Computed values

Task: estimate the DFT-PBEsol result for Ir$_{5}$NiGe$_{3}$Si$_{3}$ in Imm2.
Answer: formation energy -0.3 eV/atom

Q: What does DFT-PBE give for AuTlSeTe in P3m1 (at 2 GPa) (remark: doubtful)?
A: The density of states within about 0.2 eV of the Fermi level is 0.337 states/eV per atom.

Q: What does DFT-PBEsol give for In2SbBi in P21/m?
A: The volume is 28 Å³/atom.

Q: What does DFT-PBE give for ordered Ge$_{0.5}$Si$_{2}$Sn$_{0.5}$C$_{2}$ in Imm2?
A: The volume is 13 Å³/atom.